crystal  symmetry  case  theory  remark  result
CH3 adsorbed on Al-terminated Al3Ti(110) precovered with 12.1 C per nm²  -  1.4 nm² cell  RPBE//rev-vdW-DF2  the same calculation in rev-vdW-DF2 missed its lab check on clean surfaces; the surface itself rearranges; the layer rearranges into a lower form than its reference; the search may have missed a lower arrangement of the layer; may include a further rebuilding of the surface  E_ads (negative if bound) -2.08 eV; ΔE_ads relative to the clean surface (positive = weaker adsorption) -0.48 eV
Ni3Si  Pm-3m  Ta on Si's site  PBEsol on r²SCAN geometries  not checked against measurements  Ta impurity formation energy, referenced to bulk Ta and bulk Si 0.85 eV